{"compound": "gas-phase dissociative electron attachment e⁻ + InMe(O2CH) → InMe⁻ + O2CH", "method": "r2SCAN-D4//ωB97X-D3(BJ)", "remark": "not checked against measurements", "thermochemical threshold energy at 0 K [eV]": 2.64}